Sr₄Ir₂Pt₂C₃N (space group No. 69) / DFT-r2SCAN / formation energy per atom: -0.45 eV per atom